[SevenNet-l3i5 (machine-learned potential)] Ba2NbIrO6 (space group Fm-3m), Rb incorporated on the Ba sublattice (Rb_Ba), 1 of 6 replaced: energy of substitution = 2.4 eV
[DFT-r2SCAN] CuInTe2 (space group I-42d), W substituting for In, 25% W: length of lattice vector a = 6.197 Å, lattice parameter c = 12.35 Å, average distance from the impurity site to the 4 nearest atoms = 2.637 Å, change in average atomic volume = -2.201 %
[DFT-r2SCAN] Nb2WMo4(100) slab (space group Fmm2), d_slab = 6.3 Å: mean distance to the closest neighbouring atom = 2.525 Å, z_max − z_min of the slab's atomic positions = 4.850 Å, shortest interatomic distance = 2.420 Å
[DFT-PBEsol] WMn2Ga(110) slab (space group P4/mmm), d_slab = 6.3 Å: average DOS within approximately ±0.2 eV of the Fermi level = 0.877 states/eV per atom, spin polarization near EF = -56.49 %, highest spin magnetic moment among all atomic sites = 1.897 μ_B